DFT results

DFT (r2SCAN) run on Na₃OsO₆ (P2₁, #4) (remark: the magnetic order is undecided) finished: maximum on-site magnetic moment = 0.77 μ_B, saturation magnetic polarisation J_s = 0.09 T, energetic preference for ferromagnetism over the lowest-lying alternative ordering = 0.0 meV per magnetic atom
DFT (PBE) run on PbCuF₈ (P-1, #2) finished: computed minimum direct band gap = 0.48 eV
hybrid DFT (HSE06) run on RbAuSi₄As₄ (P2/m, #10) finished: computed minimum direct band gap = 1.22 eV
hybrid DFT (HSE06) run on KFeF₄ (Pmm2, #25) finished: computed minimum direct band gap = 3.13 eV, D_calc = 3.01 g/cc
DFT (PBE) run on Cr3RhN (Pm-3m) finished: net magnetic moment μ = 0.2 μB per atom
r²SCAN+rVV10 run on Rb₂AsTe₃ (P-1, #2) finished: O₂ mass uptake (step 1) = 4.1 %
r²SCAN+rVV10 run on HS₂O₃Cl₃ (P1, #1) finished: enthalpy of formation = -0.6 eV/atom
r²SCAN+rVV10 run on RhAsTe (P2₁3, #198) finished: enthalpy of formation = -0.6 eV/atom